* hydroxylated α-cristobalite SiO2(101) (single silanols, 4.9 OH/nm²), band of the O-H stretch of OH bonded to Si (one mode per cell) at the reacting site before the step Zn-O-H* + HfCl4 → Zn-O-HfCl3* + HCl (earlier: ZnMe2 binds at O-H and loses Me as CH4, then H2O replaces the grafted group's Me with OH, releasing CH4), in-plane cell area of 1.6 nm²: GGA-PBEsol (remark: not checked against measurements; rough, from few k-points) total in-plane IR intensity per cell (both components added) 300 km/mol